First-principles data

r2SCAN meta-GGA run on Mg4CdS5 (space group I-4m2) finished: B0 = 60 GPa
DFT (PBEsol) run on Sc2Cu3Al5 (space group Cmc21) finished: B0 = 105 GPa
r2SCAN+rVV10 run on Cd2Ge2Te3Se (space group R3m) finished: B0 = 44 GPa
r2SCAN+rVV10 run on InZrSe3 (space group P-3m1) finished: B0 = 31 GPa
r2SCAN+U run on wakefieldite (yttrium vanadate) finished: B0 = 140 GPa; vs experiment: bulk modulus = 138 GPa
r2SCAN meta-GGA run on LaNiGa2 (space group Cmcm) finished: B0 = 87 GPa
r2SCAN+rVV10 run on Sn2SbTe2 (space group R3m) finished: B0 = 35 GPa
r2SCAN meta-GGA run on KHgC4 (space group P6/mmm) finished: B0 = 63 GPa